Simulation summary

Task: estimate the hybrid DFT (HSE06) result for C_O–Y_Zr in monoclinic zirconia (charge 0, spin 1/2, on the O site with 3 Zr at a mean 2.09 Å, about C1 symmetry, nucleus: Zr with 7 O at 2.07 to 2.26 Å, 3.12 Å from the atom with the most spin) (remark: the isotropic part is numerically unsure by about 3 MHz; the isotropic part lacks core polarization).
Answer: A(⁹¹Zr) principal value (smallest in magnitude) -6.99 MHz, ⁹¹Zr hyperfine interaction tensor eigenvalue of second-largest magnitude -7.60 MHz and ⁹¹Zr principal hyperfine coupling constant of largest magnitude -10.3 MHz